Computed values

Compound, Case, Functional, Remark, ¹⁷O quadrupole coupling constant (C_Q) [MHz], Electric-field-gradient (EFG) asymmetry η
a-InGaZnO4 (cooling rate 3 K/ps), "O atom (bonded to 2 In, 1 Ga and 1 Zn; 2.87 Å from the defect) (the higher in coupling of 2 such) at an O vacancy holding one H (charge +1; as H on metal; the missing O was bonded to 2 In and 1 Ga; nearest metals Ga at 1.9 Å, In at 2.0 Å, In at 2.4 Å, Ga at 3.3 Å and Zn at 3.4 Å)", DFT-r2SCAN, "such values missed their lab check; a learned potential made the glass; the sign means little, as η is near 1", 2.38, 0.90